Calculated properties

Q: What does transition-state theory on rev-vdW-DF2//r²SCAN+rVV10 give for the reaction Ru(tmm)(CO)3 → Ru(tmm)(CO)2* + CO* (Ru(tmm)(CO)3 = tricarbonyl(trimethylenemethane)ruthenium) at a full inhibitor layer of (dimethylamino)trimethylsilane (bound by SiMe3(NMe2) → SiC5H14N* + ½ H2; 0.9 per nm²) on adsorbate-free (010) face of NiSi (Miller indices referred to the Pnma cell with b shortest) (surface cell area 1.13 nm², p = 10 Pa) (remark: not checked against measurements; the slab has a lower form; with estimated vibrations)?
A: The Arrhenius activation energy of the reaction from the adsorbed state (250 °C) is 0.23 eV, the log10 of the rate constant of the reaction from the adsorbed state in s⁻¹ (250 °C) is 10.8, the log10 of the reverse rate constant in s⁻¹ (250 °C) is 3.3 and the log10 of the forward rate per site in s⁻¹, ignoring the reverse reaction (250 °C) is 3.1.

Task: estimate the r²SCAN result for rhombohedral Zr3Al4C6 (zirconium aluminum carbide) in R-3m, #166 (r2SCAN-optimized geometry).
Answer: mean Fermi velocity 5.15 ×10⁵ m/s

Q: What does rev-vdW-DF2//r²SCAN+rVV10 give for diethyl disulfide adsorbed on a-HfO2 slab with 6.7 surface OH per nm² (1.19 nm² periodic slab model) (remark: not checked against measurements; one patch of a glass that a learned potential made)?
A: The molecular adsorption energy (negative if bound) is -1.08 eV.

Task: estimate the LAK result for substitutional fluorine on the oxygen site in an orthorhombic Hf0.5Zr0.5O2 capacitor with TiN(111) top and bottom electrodes (d = 1.1 Å from the electrode's outermost plane, interface 1, 3 Ti + 1 Zr coordination, 6.3×10¹³ cm^-2) (remark: one site in one model; includes another atom's leaving its site; the oxide holds a little charge at the Fermi level; only its sign was checked against measurements).
Answer: shift of the electron barrier (positive if the effective work function rises) 0.00 eV

Task: estimate the HSE result for the P_Si defect in hafnon (hafnium orthosilicate) (charge 0, spin 1/2, about C2 symmetry, nucleus: Hf with 8 O at 2.11 to 2.30 Å, 3.01 Å from the atom with the most spin, mean of 2 alike) (remark: this charge is never the stable one; the isotropic part lacks core polarization).
Answer: isotropic ¹⁷⁷Hf hyperfine coupling a -3.48 MHz and axial ¹⁷⁷Hf hyperfine coupling b (A∥ = a + 2b) 0.45 MHz

Task: estimate the r²SCAN+rVV10 result for a shorted metal-ferroelectric-metal structure of Pca2_1 Hf0.5Zr0.5O2(111) with Ru(0001) as top and bottom electrodes (6 cation planes thick, ordered alloy, hcp Ru strained to fit the film, abrupt single-domain model, polarization counted from cubic fluorite, with 1/2 O added for each outermost cation at its top interface, at the bottom electrode) (remark: this method missed its lab check; includes any change in the interface's bonding).
Answer: change in the electron barrier on polarization switching (pointing away from the electrode minus toward it) -0.17 eV, change in the electron barrier on polarization switching (pointing away from the electrode minus toward it, scaled to a thick film) -0.15 eV and effective screening length -0.021 Å

Q: What does r²SCAN+rVV10 give for CoCp2 adsorbed on α-cristobalite SiO2(101) with 4.9 single silanols per nm² (coverage 0.61 × 10¹⁴ cm⁻², molecular state)?
A: The deformation energy of the surface is 0.14 eV, the deformation energy of the adsorbate is 0.03 eV, the interaction energy of the deformed adsorbate and surface is -0.89 eV and the nonlocal dispersion term of the adsorption energy is -0.40 eV.

Q: What does r²SCAN + defect scattering theory give for the Rh_i defect in orthorhombic Rh2Si (rhodium silicide) in Pnma, #62 (remark: not checked against measurements; a host atom left its site as it relaxed; may depend on the cell's size; another form has nearly the same energy)?
A: The residual resistivity in the dilute limit (averaged over directions) is 101 μΩ cm per at.%, the residual resistivity in the dilute limit (along a) is 105 μΩ cm per at.%, the residual resistivity in the dilute limit (along b) is 118 μΩ cm per at.% and the residual resistivity in the dilute limit (along c) is 79.7 μΩ cm per at.%.